Calculated properties

one F atom replacing one O atom in a-InGaZnO4 at a reduced density of 5.24 g/cm³, first shell of the O site before the defect is introduced: Ga at 1.82 Å, In at 2.15 and 2.19 Å by r²SCAN (remark: a learned potential made the glass; not checked against measurements; one site in one model) -> reaction energy for filling the oxygen vacancy with ½F2 (charge state 0 → +1, Fermi level at the CBM, negative if favorable) -5.09 eV, reaction energy for filling the oxygen vacancy with ½F2 (charge state +2 → +1, Fermi level at the CBM, negative if favorable) -5.58 eV